strontium zinc tungstate (Sr2ZnWO6) [I4/m], (100) surface plane, 5.5 Å film; PBEsol; calculated energy gap: 3.09 eV
BiCuSe3Sr [P2_1/m]; HSE06; calculated energy gap: 1.50 eV
In3GaScAlP6 [C2]; HSE06; calculated energy gap: 2.27 eV
Ba2SeTe [Pmmn], (100) surface plane, 11.9 Å film; HSE06; calculated energy gap: 2.16 eV
KNa2H3Cl6 [C2/m]; DD-r2SCANH; calculated energy gap: 8.99 eV
InTi5 [P-62m], (10-10) surface plane, 17.5 Å film; HSE06; calculated energy gap: 0.00 eV
Cs2SbTl [Imm2], (100) surface plane, 6.9 Å film; r2SCAN+D3(BJ)-ATM+SOC (remark: doubtful: so small a gap may close between the k-points); calculated energy gap: 0.06 eV
Cd4ZnSeTe4 [Cm], (010) surface, 8.9 Å film; HSE06; calculated energy gap: 2.25 eV
MnS6Ta2 [C2/m], 2D sheet, 1 layer; rVV10; calculated energy gap: 0.00 eV
InSnSr2 [Fm-3m], (110) surface plane, 11.3 Å film; mBEEF; calculated energy gap: 0.00 eV
L12 CuPd3; HISS; calculated energy gap: 0.00 eV
Zn3STeSe [Cc]; M06; calculated energy gap: 2.73 eV
ScSnY [P4/nmm], (101) surface plane, 7.7 Å film; PBEsol; calculated energy gap: 0.00 eV
Cr2Rh3Zn [P4/mmm], (101) surface plane, 8.5 Å film; HSE06; calculated energy gap: 0.00 eV
Cl4Cs2I2Pd [I4/mmm], (100) surface plane, 12.1 Å film; r2SCAN; calculated energy gap: 0.96 eV
MgTaPt2, (110) film, about 12 Å thick; LDA; calculated energy gap: 0.00 eV
Fe2Ir [C2/m], (100) surface plane, 4.2 Å film; HSE06; calculated energy gap: 0.00 eV
MoB [I41/amd], (100) surface, 7.8 Å film; HSE06; calculated energy gap: 0.00 eV; vs observed: bulk MoB (α, I41/amd): band gap = 0 eV (metallic, no gap)
FrK2NbO4 [I-42m]; PBEsol; calculated energy gap: 3.69 eV
Rb2Se4Sn2Sr [C2/m], (010) surface plane, 8.4 Å film; HSE12s; calculated energy gap: 1.82 eV
Mo4Zr [I4/m], (100) surface plane, 14.3 Å film; HSEsol; calculated energy gap: 0.00 eV
La2MgP2, (100)-cut slab, about 12 Å thick (on the ordered crystal's own axes), with Sc for the outermost La; HSE12s; calculated energy gap: 0.00 eV
Sc6Ru5Sn [Immm], (001) surface, 6.8 Å film; HSEsol; calculated energy gap: 0.00 eV
thortveitite-type cobalt pyroarsenate, (110) surface plane, 14.9 Å film; r2SCAN; calculated energy gap: 1.23 eV